The Mössbauer hyperfine parameters of 119Sn in C₂₁H₂₁ClO₃Sn (R3) was studied in r²SCAN+rVV10, where its Sn isomer shift δ (vs. CaSnO₃ or SnO₂) equals 1.34 mm/s, its QS(Sn) equals -2.88 mm/s, its V_zz at the Sn nucleus equals 34.7 ×10²¹ V/m² and its η_Q(Sn) equals 0.00.

The 119Sn Mössbauer spectrum of Ca3Ni4Sn4 (I-43m) was studied in DFT-r2SCAN, where its Sn isomer shift δ (vs. CaSnO₃ or SnO₂) equals 1.84 mm/s, its QS(Sn) equals 1.62 mm/s, its V_zz at the Sn nucleus equals -19.5 ×10²¹ V/m² and its η_Q(Sn) equals 0.00.

Within DFT-r2SCAN, the Mössbauer hyperfine parameters of 119Sn in BaAu₂SnGe (P4/nmm) is found to have a Sn isomer shift δ (vs. CaSnO₃ or SnO₂) of 1.99 mm/s, a QS(Sn) of -0.35 mm/s, a V_zz at the Sn nucleus of 4.28 ×10²¹ V/m² and a η_Q(Sn) of 0.00.

Within DFT-r2SCAN, the Mössbauer hyperfine parameters of 119Sn in HfPd₄Zn₂Sn (P4/mmm) is found to have a Sn isomer shift δ (vs. CaSnO₃ or SnO₂) of 1.44 mm/s, a QS(Sn) of -0.23 mm/s, a V_zz at the Sn nucleus of 2.80 ×10²¹ V/m² and a η_Q(Sn) of 0.00.

The Mössbauer hyperfine parameters of 119Sn in La₆Fe₁₃Sn (I4/mcm) was studied in DFT-r2SCAN, where its Sn isomer shift δ (vs. CaSnO₃ or SnO₂) equals 1.82 mm/s, its QS(Sn) equals 0.26 mm/s, its V_zz at the Sn nucleus equals -3.16 ×10²¹ V/m² and its η_Q(Sn) equals 0.00.

The Mössbauer hyperfine parameters of 119Sn in Rh₂ZnSn₂ (P4/mbm) was studied in DFT-r2SCAN, where its Sn isomer shift δ (vs. CaSnO₃ or SnO₂) equals 1.55 mm/s, its QS(Sn) equals -0.97 mm/s, its V_zz at the Sn nucleus equals 11.5 ×10²¹ V/m² and its η_Q(Sn) equals 0.26.

Within DFT-r2SCAN, the Mössbauer hyperfine parameters of 119Sn in MgAgAs-type ScAuSn is found to have a Sn isomer shift δ (vs. CaSnO₃ or SnO₂) of 1.64 mm/s and a QS(Sn) of 0.00 mm/s.

Within DFT-r2SCAN, the Mössbauer hyperfine parameters of 119Sn in Pd₄Au₃Sn₂ (C2/m) is found to have a Sn isomer shift δ (vs. CaSnO₃ or SnO₂) of 1.64 mm/s, a QS(Sn) of -0.71 mm/s, a V_zz at the Sn nucleus of 7.96 ×10²¹ V/m² and a η_Q(Sn) of 0.66.

Within DFT-r2SCAN, the Mössbauer hyperfine parameters of 119Sn in YPt₇Sn₂P₂ (I4/mmm) is found to have a Sn isomer shift δ (vs. CaSnO₃ or SnO₂) of 2.12 mm/s, a QS(Sn) of 0.37 mm/s, a V_zz at the Sn nucleus of -4.46 ×10²¹ V/m² and a η_Q(Sn) of 0.00.

Within DFT-r2SCAN, the Mössbauer hyperfine parameters of 119Sn in CsSn₄O₈ (I4/m) is found to have a Sn isomer shift δ (vs. CaSnO₃ or SnO₂) of 0.70 mm/s, a QS(Sn) of -0.55 mm/s, a V_zz at the Sn nucleus of 6.67 ×10²¹ V/m² and a η_Q(Sn) of 0.12.

Within DFT-r2SCAN, the Mössbauer hyperfine parameters of 119Sn in La₂Pt₄SnGe₃ (P4̄m2) is found to have a Sn isomer shift δ (vs. CaSnO₃ or SnO₂) of 1.67 mm/s, a QS(Sn) of 1.07 mm/s, a V_zz at the Sn nucleus of -12.9 ×10²¹ V/m² and a η_Q(Sn) of 0.00.

Within r²SCAN+rVV10, the Mössbauer hyperfine parameters of 119Sn in Gd₂SnI₂ (P3̄m1) is found to have a Sn isomer shift δ (vs. CaSnO₃ or SnO₂) of 1.88 mm/s, a QS(Sn) of 0.07 mm/s, a V_zz at the Sn nucleus of -0.84 ×10²¹ V/m² and a η_Q(Sn) of 0.00.

The 119Sn Mössbauer spectrum of La2RhIn6Sn2 (P4/mmm) was studied in DFT-r2SCAN, where its Sn isomer shift δ (vs. CaSnO₃ or SnO₂) equals 2.27 mm/s, its QS(Sn) equals -1.49 mm/s, its V_zz at the Sn nucleus equals 18.0 ×10²¹ V/m² and its η_Q(Sn) equals 0.00.

Within DFT-r2SCAN, the Mössbauer hyperfine parameters of 119Sn in YInSn (P3m1) is found to have a Sn isomer shift δ (vs. CaSnO₃ or SnO₂) of 1.92 mm/s, a QS(Sn) of -0.15 mm/s, a V_zz at the Sn nucleus of 1.79 ×10²¹ V/m² and a η_Q(Sn) of 0.00.

The Mössbauer hyperfine parameters of 119Sn in ScPd₆Sn (P4/mmm) was studied in DFT-r2SCAN, where its Sn isomer shift δ (vs. CaSnO₃ or SnO₂) equals 1.69 mm/s, its QS(Sn) equals -0.21 mm/s, its V_zz at the Sn nucleus equals 2.55 ×10²¹ V/m² and its η_Q(Sn) equals 0.00.

Within DFT-r2SCAN, the Mössbauer hyperfine parameters of 119Sn in Ti₆CrSn₂ (P6̄2m) is found to have a Sn isomer shift δ (vs. CaSnO₃ or SnO₂) of 1.74 mm/s, a QS(Sn) of -1.67 mm/s, a V_zz at the Sn nucleus of 20.1 ×10²¹ V/m² and a η_Q(Sn) of 0.03.

The Mössbauer hyperfine parameters of 119Sn in Rb₆SnF₁₂ (R3̄) was studied in DFT-r2SCAN, where its Sn isomer shift δ (vs. CaSnO₃ or SnO₂) equals -0.26 mm/s, its QS(Sn) equals -0.22 mm/s, its V_zz at the Sn nucleus equals 2.70 ×10²¹ V/m² and its η_Q(Sn) equals 0.00.

Within DFT-r2SCAN, the 119Sn Mössbauer spectrum of VFe4Sn (F-43m) is found to have a Sn isomer shift δ (vs. CaSnO₃ or SnO₂) of 1.27 mm/s and a QS(Sn) of 0.00 mm/s.

Within r²SCAN+rVV10, the 119Sn Mössbauer spectrum of SrCa2SnS4 (P2/m) is found to have a Sn isomer shift δ (vs. CaSnO₃ or SnO₂) of 4.10 mm/s, a QS(Sn) of 0.03 mm/s, a V_zz at the Sn nucleus of -0.31 ×10²¹ V/m² and a η_Q(Sn) of 0.89.

The 119Sn Mössbauer spectrum of Ca4In5Sn2 (P2/m) was studied in DFT-r2SCAN, where its Sn isomer shift δ (vs. CaSnO₃ or SnO₂) equals 2.19 mm/s.

Within r²SCAN+rVV10, the Mössbauer hyperfine parameters of 119Sn in Tl₂SnClF₅ (I4mm) is found to have a Sn isomer shift δ (vs. CaSnO₃ or SnO₂) of -0.05 mm/s, a QS(Sn) of 0.07 mm/s, a V_zz at the Sn nucleus of -0.87 ×10²¹ V/m² and a η_Q(Sn) of 0.00.

Within DFT-r2SCAN, the Mössbauer hyperfine parameters of 119Sn in LaRuSn (Pnma) is found to have a Sn isomer shift δ (vs. CaSnO₃ or SnO₂) of 1.77 mm/s, a QS(Sn) of -0.93 mm/s, a V_zz at the Sn nucleus of 9.87 ×10²¹ V/m² and a η_Q(Sn) of 0.92.

The Mössbauer hyperfine parameters of 119Sn in GaSn₂Sb (I4̄2d) was studied in r²SCAN+rVV10, where its Sn isomer shift δ (vs. CaSnO₃ or SnO₂) equals 2.11 mm/s, its QS(Sn) equals 2.03 mm/s, its V_zz at the Sn nucleus equals -23.3 ×10²¹ V/m² and its η_Q(Sn) equals 0.56.

Within DFT-r2SCAN, the Mössbauer hyperfine parameters of 119Sn in Tl₄Mg₃SnF₁₂ (Im3̄m) is found to have a Sn isomer shift δ (vs. CaSnO₃ or SnO₂) of 4.53 mm/s and a QS(Sn) of 0.00 mm/s.